Computed values

crystal, space group, case, method, remark, result
Cu2In2SeS3, "C2, monoclinic", mobile holes (h⁺), r2SCAN with spin–orbit coupling, "The undoped crystal's own electrons and holes change the coefficient by 10 μV/K or more up to 10¹⁹ per cm³ at 600 K and up to 10²⁰ at 900 K, and the second set's often at heavier doping and lower temperature too. Those values, of which some even have their sign reversed, hang on the gap, and on giving electrons and holes the same relaxation time. r2SCAN usually makes a gap too narrow. HSE06 gives these bands a gap of 1.09 eV", thermopower at 300 K for a doping level of 1e+18 cm⁻³ 562 μV/K; thermopower at 300 K for a doping level of 1e+19 cm⁻³ 374 μV/K; thermopower at 300 K for a doping level of 1e+20 cm⁻³ 206 μV/K; thermopower at 300 K for a doping level of 1e+21 cm⁻³ 78 μV/K
LuMoO4Cl, P-1, at 300 K, DFT (r2SCAN), -, phonon frequency below which 50% of the heat is carried for a grain size of 100 nm 54 cm^-1; phonon frequency below which 90% of the heat is carried for a grain size of 100 nm 216 cm^-1
damiaoite (PtIn2), -, -, DFT (r2SCAN), -, unscreened plasma energy ħω_pl 8.0 eV; square root of the mean-square Fermi velocity 1.20 ×10⁶ m/s; density of states at the Fermi level for both spins 0.37 per eV per atom; EPC constant λ 0.34; transport electron-phonon coupling constant 0.31; phonon energy ħω where cumulative λtr(ω) reaches λtr/2 12 meV
TiNbMo, "P3m1, trigonal", -, DFT (r2SCAN), -, energy below which phonons contribute half of the electrical resistivity at 77 K 17 meV